DFT results

Q: What does HSE06+D3 give for a sheet of monoclinic BiInSb2Se6 (Cm) (1-layer-thick film)?
A: The mean nearest-neighbor separation is 2.748 angstrom, the geometric thickness (center to center of the outermost atoms) is 6.772 angstrom, the lattice parameter a is 4.009 angstrom and the unit-cell parameter b is 7.042 angstrom.

Q: What does PBEsol give for Co substituting for Fe in BaFeO3 (Pm-3m) (12.5% Co)?
A: The lattice parameter a is 3.889 angstrom, the average distance from the dopant site to its 6 nearest neighbors is 1.981 angstrom and the relative variation of the volume per atom is 0.314 %.

Task: estimate the LDA result for Ag replacing Zn in tetragonal ordered Mg0.25Hg0.25Zn0.5Se (I-42m) (site fraction 1/8) (remark: doubtful: it includes the strain energy of another functional's geometry).
Answer: energy of substitution 1.95 eV

Task: estimate the PBEsol+D3 result for a (11-20) slab of trigonal ordered Ga0.25Al0.75P0.5As0.5 (P3m1) (9.8 Å thin film).
Answer: VBM depth below vacuum 5.47 eV

Task: estimate the HSE06 result for a (010) slab of orthorhombic Ca2CdSb2 (Pnma) (6.9 Å thin film).
Answer: VBM depth below vacuum 4.28 eV

Task: estimate the PBEsol result for the neutral F vacancy in tetragonal Rb2SiH5F (I4mm) (supercell size: 36 atoms, reference: pure elements).
Answer: E_form 5.80 eV

Q: What does PET-OMat-S (machine-learned potential) give for neutral B in an interstitial position in orthorhombic CoNiInSb (Pmma) (supercell size: 32 atoms, reference: pure elements)?
A: The E_form is 1.07 eV.

Task: estimate the r2SCAN-L result for Mg replacing Mn in theta-MnN (I4/mmm) (site fraction 1/16).
Answer: density of electronic states g(E) within roughly 0.4 eV on either side of the Fermi level 0.356 states/eV per atom, spin polarization near the Fermi level 2.71 %, net spin magnetic moment per cell 4.266 μ_B and maximum atom-resolved spin moment 3.389 μ_B

Task: estimate the AM05 result for Mg2AgInS4 (Fmm2).
Answer: calculated VBM–CBM gap 1.76 eV

Q: What does PBEsol give for triclinic Rh9BiP5 (P1) (two solute atoms near each other)?
A: The density of electronic states g(E) within roughly 0.4 eV on either side of the Fermi level is 0.435 states/eV per atom and the pairwise interaction energy ΔE_int (positive = repulsive) is 0.831 eV.

Q: What does PBEsol give for a (010) slab of orthorhombic Ti2Pd3 (Cmcm) (9.4 Å thin film)?
A: The E_vac − E_F is 4.47 eV.

Task: estimate the SevenNet-0+D3(BJ) (machine-learned potential) result for triclinic TiGa6AlAs8 (P1) (two solute atoms near each other).
Answer: pairwise interaction energy ΔE_int (positive = repulsive) -0.204 eV

Q: What does MACE-MPA-0 (machine-learned potential) give for the (100) surface of HfZrMo (I4mm) (5.0 Å film)?
A: The surface energy σ is 1.90 J/m2.

Task: estimate the v2-sregTM result for a (100) slab of orthorhombic Pd5In2Ge (Pbam) (14.0 Å thin film).
Answer: density of electronic states g(E) within roughly 0.2 eV on either side of the Fermi level 0.378 states/eV per atom

Q: What does HSE06 give for a (010) slab of orthorhombic Pt5NiGe4 (Amm2) (6.9 Å thin film)?
A: The calculated VBM–CBM gap is 0.00 eV.

Task: estimate the PBEsol result for SrFeRhAs2 (I-4m2).
Answer: density of electronic states g(E) within roughly 0.4 eV on either side of the Fermi level 0.549 states/eV per atom